* NdMg$_{12}$ [I4/mmm]: DFT-r2SCAN plasma frequency along the a axis 3.6 eV, plasma frequency ω$_p$ along c 5.5 eV